First-principles data

Crystal & System & Method & Remark & Result \\
\hline
gaseous Mo(C2H4)(CO)5 & name: pentacarbonyl(ethylene)molybdenum & ωB97M-V//ωB97X-D3(BJ) & - & ΔE for cation relaxation from the neutral equilibrium structure -0.31 eV \\
gaseous ZnMe2(OMe2) & name: (dimethyl ether)dimethylzinc & ωB97M-V//ωB97X-D3(BJ) & - & ΔE for cation relaxation from the neutral equilibrium structure -0.86 eV \\
gaseous P(CF3)3 & name: tris(trifluoromethyl)phosphine & ωB97M-V//ωB97X-D3(BJ) & - & ΔE for cation relaxation from the neutral equilibrium structure -0.81 eV \\
gaseous MgBr2 & name: magnesium dibromide & ωB97M-V//ωB97X-D3(BJ) & - & ΔE for cation relaxation from the neutral equilibrium structure -0.49 eV; anion energy change on optimisation from the neutral molecule's geometry -0.54 eV \\
gaseous Mo(MeCp)(CO)(NO) & name: carbonyl(methylcyclopentadienyl)(nitrosyl)molybdenum & ωB97M-V//ωB97X-D3(BJ) & - & ΔE for cation relaxation from the neutral equilibrium structure -0.22 eV; anion energy change on optimisation from the neutral molecule's geometry -0.30 eV \\
gaseous SiH2Br2 & name: dibromosilane & ωB97M-V//ωB97X-D3(BJ) & - & ΔE for cation relaxation from the neutral equilibrium structure -0.61 eV \\
gaseous InMe3(PMe3) & name: trimethyl(trimethylphosphine)indium & ωB97M-V//ωB97X-D3(BJ) & - & ΔE for cation relaxation from the neutral equilibrium structure -1.07 eV \\
gaseous VH3 & name: vanadium trihydride & ωB97M-V//ωB97X-D3(BJ) & spin-contaminated & ΔE$_{relax}$ (cation, neutral geometry → rearranged cation geometry) -2.78 eV \\
gaseous C2F6 & name: hexafluoroethane & ωB97M-V//ωB97X-D3(BJ) & - & ΔE for cation relaxation from the neutral equilibrium structure -1.71 eV \\
gaseous ZnMe(OPh) & name: methyl(phenoxo)zinc & ωB97M-V//ωB97X-D3(BJ) & - & ΔE for cation relaxation from the neutral equilibrium structure -0.29 eV \\
gaseous ZnCpEt & name: (cyclopentadienyl)(ethyl)zinc & ωB97M-V//ωB97X-D3(BJ) & - & ΔE$_{relax}$ (cation, neutral geometry → rearranged cation geometry) -0.38 eV \\
gaseous PHMe & name: hydrido(methyl)phosphorus & ωB97M-V//ωB97X-D3(BJ) & - & ΔE for cation relaxation from the neutral equilibrium structure -0.12 eV; anion energy change on optimisation from the neutral molecule's geometry -0.04 eV \\